Rb2K2OAt2 [I4/mmm] / r²SCAN+rVV10 / VB1–VB2 splitting: 0.00 eV
rhombohedral NaGeP [R3m] / r²SCAN+rVV10 / VB1–VB2 splitting: 0.62 eV
orthorhombic Ba2MgSnSe5 [Cmc21] / r²SCAN+rVV10 / VB1–VB2 splitting: 0.00 eV
InS [R-3m] / r²SCAN+rVV10 / VB1–VB2 splitting: 1.34 eV
C14H14Zr [Cc] / r²SCAN+rVV10 / VB1–VB2 splitting: 0.00 eV
GaSnIrS2 [Cm] / r2SCAN / VB1–VB2 splitting: 0.51 eV
tetragonal Bi2ScO4I [P4/mmm] / r2SCAN / VB1–VB2 splitting: 0.30 eV
trigonal FeSn2(CN)6 [P-3] / r²SCAN+rVV10 / VB1–VB2 splitting: 0.01 eV
monoclinic K3PmAc2S6 [C2/m] / r²SCAN+rVV10 / VB1–VB2 splitting: 0.00 eV
triclinic C4H10CaN2O5 [P-1] / r²SCAN+rVV10 / VB1–VB2 splitting: 0.02 eV
AuSbS2 [C2/c] / r²SCAN+rVV10 / VB1–VB2 splitting: 0.09 eV
monoclinic La4N2Se3 [C2/m] / r²SCAN+rVV10 / VB1–VB2 splitting: 0.07 eV
Ba2HCl3 [Ibam] / r²SCAN+rVV10 / VB1–VB2 splitting: 0.03 eV
rhombohedral Ca2PbI6 [R-3m] / r²SCAN+rVV10 / VB1–VB2 splitting: 0.29 eV
KTb(CO3)2 [C2/c] / r2SCAN / VB1–VB2 splitting: 0.36 eV
orthorhombic SrBe2Si2O7 [Pmn21] / r2SCAN / VB1–VB2 splitting: 0.00 eV